First-principles data

Q: What does DFT-LDA give for the (11-20) facet of BaPdAg2 (R-3m) (6.9 Å film)?
A: The DOS near EF (about ±0.2 eV) is 0.573 states/eV per atom.

Task: estimate the r2SCAN+D3(BJ) result for a 2D sheet of CuClI (C2/m) (1 layer).
Answer: DOS near EF (about ±0.2 eV) 0.734 states/eV per atom